First-principles data

1. cluster of 4 Sn atoms on Pt(111), lowest form found, unreacted with the surface: DFT-PBEsol (remark: the same calculation in r2SCAN+rVV10 missed its lab check; the program warned about an electronic state) binding energy per atom relative to free atoms (positive = bound) 5.17 eV
2. Co_4 on bare Si(100)-p(2×2) with tilted (buckled) dimers, lowest form found, unreacted with the surface: HSE06+D3(BJ)//r2SCAN+rVV10 (remark: the same calculation in r2SCAN+rVV10 missed its lab check; an atom lies within the surface; rests on an intact structure that is metastable against reacting with the surface; its magnetic state differs between methods; the flat form isn't level) binding energy per atom relative to free atoms (positive = bound) 3.07 eV, E_2 + E_2 − E$_{N}$ (adsorbed clusters, N the total number of atoms) 1.14 eV
3. Bi4 cluster on freestanding monolayer MoS$_{2}$ with one in 16 top S atoms missing, lowest form found, unreacted with the surface: r2SCAN+rVV10 (remark: this method missed its lab check) binding energy per atom relative to free atoms (positive = bound) 2.28 eV
4. adsorbed niobium cluster of 4 atoms on single-layer WS$_{2}$, lowest form found, unreacted with the surface: DFT-PBEsol (remark: the same calculation in r2SCAN+rVV10 missed its lab check; the program warned about an electronic state) binding energy per atom relative to free atoms (positive = bound) 5.01 eV